MgGeO2 (space group No. 99), at a pressure of 1 GPa / rev-vdW-DF2 / theoretical lowest direct band-gap energy E_dir 2.058 eV